Calculated properties

According to r²SCAN, Au3Cu3Sn5Bi (space group P3m1) (+1.6% biaxial strain in the (0001) plane) has a computed band gap of 0.00 eV. At the GW (G0W0@PBE) level, ZnBeO₂ (space group P3m1) (-0.5% uniaxial strain along [1-100]) shows a computed band gap of 4.03 eV. According to GGA-PBE, Sr2IrNiO6 (space group I4/m) has a computed band gap of 0.00 eV. According to GGA-PBEsol, MnCdSe₂ (space group C2/m) (-0.5% biaxial strain in the (010) plane) has a computed band gap of 0.21 eV. According to GGA-PBE, TeSiO4 (space group Cmmm) has a computed band gap of 0.23 eV. At the r2SCANh+D4 level, AlGaAg₂S₄ (space group I4̄) (+2.4% biaxial strain in the (001) plane) shows a computed band gap of 2.65 eV. At the r²SCAN level, ReMoTe₄ (space group P6̄m2) (at 3 GPa) shows a computed band gap of 0.00 eV. At the GGA-PBE level, vacancy-ordered double perovskite Rb2HfCl6 (space group Fm-3m) (on the lattice of Rb2TiCl6) shows a computed band gap of 3.98 eV.